Computed values

compound & space group & system & functional & remark & result \\
\hline
ScTeSe4 & C2/m & (310) surface, ending in half a plane of Te over Se & r2SCAN+rVV10 & - & work function 5.17 eV \\
W$_{2}$MoSe$_{6}$ (tungsten molybdenum selenide) & P-6m2 & point defect $\mathrm{Re_{Mo}}$, under the most favorable growth conditions for the defect & r2SCAN+rVV10 with HSE06 band edges & - & E$_{f}$(q = +1, E$_{F}$ = E$_{VBM}$) -0.05 eV; E$_{f}$(q = 0, E$_{F}$ = E$_{VBM}$) 0.93 eV \\
SiP & C2/m & - & r2SCAN+rVV10 & - & exfoliation energy normalised by in-plane area 16.2 meV/Å²; energy per atom required to isolate a layer from the bulk 49 meV per atom; monolayer ionization potential 6.06 eV; depth of the monolayer conduction band minimum below the vacuum level 3.91 eV \\
La$_{2}$Zr$_{2}$O$_{5}$Se$_{2}$ & I4/mmm & (001) surface plane, Se termination above La, from the bulk band edges & HSE06 & - & electron affinity χ 3.61 eV \\
Y5Si4 & P21/c & (010) surface, ending in half a plane of Y over 2 Si, Si, Si, Y, 3 Y, 3 Y, Y, Si, Si, 2 Si and 2 Y & r²SCAN & - & tensile surface stress τ averaged over in-plane directions 0.7 N/m \\
MnF5 & P21 & (021) surface, ending in F over F, from the bulk band edges & r2SCAN+rVV10 & The electron affinity lies outside the usual range, so it may be wrong & valence band maximum below the vacuum level 9.51 eV \\
MgHgCd2Se4 & I-42m & Cd on Mg's site, in the growth that favours it most & r2SCAN+rVV10 with HSE06 band edges & - & E$_{f}$(q = +2, E$_{F}$ = E$_{VBM}$) 0.25 eV; E$_{f}$(q = +1, E$_{F}$ = E$_{VBM}$) 0.30 eV; E$_{f}$(q = 0, E$_{F}$ = E$_{VBM}$) -0.02 eV \\
LiBeN (lithium beryllium nitride) & P2$_{1}$/c & point defect $\mathrm{Si_{N}}$ & r2SCAN with HSE06 band edges & - & acceptor level (1-/0) above E$_{v}$ 2.54 eV; acceptor level (1-/0) below E$_{c}$ 1.36 eV \\
Ag$_{2}$CdSiTe$_{4}$ & I-42m & - & r2SCAN+rVV10 with HSE06 band edges & - & p-type pinning level above the valence band edge 0.07 eV; n-type doping limit below the CBM 0.62 eV \\
Bi$_{2}$InCrO$_{6}$ (bismuth indium chromium oxide) & P2$_{1}$/c & (010) surface plane, O termination above O and BiO & r2SCAN+U & - & calculated surface band gap 1.77 eV \\
ε-Co$_{3}$N & - & (11-21) surface plane, a half layer of N termination above 3 Co & r²SCAN & - & work function 4.88 eV \\
α-LaB$_{3}$O$_{6}$ & - & (010) surface plane, 2 B termination above 2 O, from the bulk band edges & HSE06 & - & electron affinity χ 0.83 eV \\
K$_{6}$CuSi$_{2}$O$_{8}$ & P-1 & point defect $\mathrm{v_{Si}}^{0}$, Si-rich & r²SCAN & - & formation enthalpy 11.95 eV \\
HfS$_{2}$ (hafnium sulfide) & P6$_{3}$/mmc & point defect $\mathrm{H_{i}}$, under the most favorable growth conditions for the defect & r2SCAN+rVV10 with HSE06 band edges & - & defect formation energy E^f for a mid-gap Fermi level 0.73 eV \\
ScOCl & Pmmn & Cl on O's site & HSE06 & further charges may be stable & donor level (0/1+) above E$_{v}$ 4.48 eV; donor level (0/1+) below E$_{c}$ 1.52 eV; acceptor level (1-/0) above E$_{v}$ 4.68 eV; acceptor level (1-/0) below E$_{c}$ 1.32 eV \\
Mg$_{2}$Co$_{2}$AgZn$_{5}$ intermetallic & P4/mbm & Co/Zn site exchange, charge: 0 & r²SCAN & - & E$_{f}$ (close antisite pair) -0.24 eV \\